Calculated properties

We ran DFT-r2SCAN on InGa<sub>3</sub>Al<sub>4</sub>N<sub>8</sub> (P3m1) and found that its conduction-band effective mass is 0.33 m0.